Q: What does PBE0-D3(BJ)/SMD//B3LYP-D4 give for F⁻-induced Ge–Si bond scission in the SiGe model cluster GeH2(SiH3)-SiH3 in water (direct reaction in 1 M etchant without forming an adduct, 2 extra explicit solvent waters) (remark: this method missed its lab check; the change with temperature is unreliable; ωB97M-V's barriers for Ge and SiGe are far above those from measured etch rates)?
A: The log10 of the pseudo-first-order Eyring rate constant per bond in s⁻¹ at 80 °C and 1 mol/L etchant is -12.0.